Simulation summary

tetragonal Ga2PoS4 (I4/m), +2.4% isotropic strain within the (001) plane / r2SCAN+rVV10 / V/N 24.8 A^3/atom
monoclinic MoO5Zn2 (C2), at a pressure of 6 GPa / DFT (r2SCAN) / lowest zone-center optical phonon frequency (negative if imaginary) 118.1 1/cm
rhombohedral AlCuSe2 (R3m) / HSE06+D3(BJ) (remark: doubtful) / computed bandgap energy 0.27 eV; vs expt.: AlCuSe2 (chalcopyrite, I-42d): band gap 2.71 eV
orthorhombic O4SeTe (Pmc21) / rVV10 / directional harmonic mean hole mass ⟨1/mh*⟩⁻¹ 3.443 m_e / frequency of the highest optical mode at Γ in the computed cell 811.2 1/cm